Calculations on an O vacancy with added H and OH near the interface of HfO2/SiO2 on Si(001) (interface 1 (upper Si(001) against SiO$_{2}$) + 0.1 Å into a-SiO$_{2}$) with HISS (remark: one site in one model; a lower structure may be missing; not checked against measurements) yield a binding energy (positive if bound) relative to a free H atom and a free OH radical (charge 0 before and after) of 6.13 eV, a binding energy (positive if bound) relative to a free H atom and a free OH radical (Fermi level at the VBM of Si) of 6.13 eV, a binding energy (positive if bound) relative to a free H atom and a free OH radical (Fermi level at mid-gap of Si) of 6.13 eV and a binding energy (positive if bound) relative to a free H atom and a free OH radical (Fermi level at the CBM of Si) of 6.13 eV.